Calculated properties

Mg7S3SeTe3 in R3m by PET-OMat-S (machine-learned potential) -> bulk modulus 42 GPa
BeCd3S4 in P-43m by DFT-r2SCAN -> mean electronic relative permittivity 5.426, long-wavelength refractive index (mean over directions) 2.329, birefringence (extraordinary less ordinary index) 0.000
MgZr2N in C2/m by DFT (LDA) -> density of states within about 0.4 eV of the Fermi level 0.605 states/eV per atom
MgPt2In in Cmcm by DFT-HSE06 -> formation energy -0.82 eV/atom
BiSbV2O8 in P2 by PBEsol+U -> hole mass (harmonic mean over directions) 1.354 m_e, energy of mixing from BiVO4 and SbVO4 in the C2 structure 6.404 meV/atom
Cd4SnTe5 in I4/mmm by HISS -> density of states within about 0.2 eV of the Fermi level 0.173 states/eV per atom
Pt2CuIn in Pmmm by DFT-PBEsol -> volume 15.2 Å³/atom
WMoSe2S2 in P1 by PET-OMat-S+D3(BJ) (machine-learned potential) -> shear modulus (Hill average) 36.59 GPa, Young's modulus (Hill average) 90.15 GPa, highest zone-centre vibration of the computed cell 422.6 cm⁻¹, energy of mixing from WMoSe4 and WMoS4 in the Cm structure -4.136 meV/atom, Poisson's ratio (Hill average) 0.232
W2CuCS2 in P3m1, on the lattice of Nb2CuCS2 by DFT-HSE06 -> density of states within about 0.2 eV of the Fermi level 0.322 states/eV per atom
KLiPdCl6 in P312 by mBEEF -> formation energy -1.29 eV/atom
MgIn2Se4 (magnesium indium selenide) in I-42m by DFT-r2SCAN -> volume 28.7 Å³/atom
AgGeBi in P3m1, on the lattice of AuGeBi by DFT-r2SCAN -> lowest optical phonon at the zone centre (negative if imaginary) 78.77 cm⁻¹